Al on B's site in PdB2O4 (space group I-42d) (site 8d at 1.0 0.25 0.12, in the growth that favours it most) was studied in r²SCAN with HSE06 band edges, where its formation energy E_f of the defect with charge 0 for a Fermi level at the top of the valence band equals 1.35 eV.
Within r²SCAN+rVV10 with HSE06 band edges, a Te monovacancy in wurtzite zinc telluride (at the allowed chemical potentials that minimize its formation energy) (remark: further charges may be stable) is found to have a formation energy E_f of the defect with charge +2 for a Fermi level at the top of the valence band of 0.93 eV, a formation energy E_f of the defect with charge +1 for a Fermi level at the top of the valence band of 2.13 eV, a formation energy E_f of the defect with charge 0 for a Fermi level at the top of the valence band of 2.45 eV, a formation energy E_f of the defect with charge -1 for a Fermi level at the top of the valence band of 4.01 eV and a formation energy E_f of the defect with charge -2 for a Fermi level at the top of the valence band of 5.37 eV.
Within r²SCAN with HSE06 band edges, Al replacing Zn in Zn3TeS2 (space group Cc, monoclinic) (4a (0, 0.08, 0), allowed μi giving the lowest defect ΔHf) (remark: further charges may be stable) is found to have a formation energy E_f of the defect with charge +1 for a Fermi level at the top of the valence band of -1.18 eV and a formation energy E_f of the defect with charge -1 for a Fermi level at the top of the valence band of 3.92 eV.
Within r²SCAN+rVV10 with HSE06 band edges, Ge on Sb's site in Ca2Sb (space group I4/mmm) (in the growth that favours it most) (remark: further charges may be stable) is found to have a formation energy E_f of the defect with charge -1 for a Fermi level at the top of the valence band of 0.82 eV.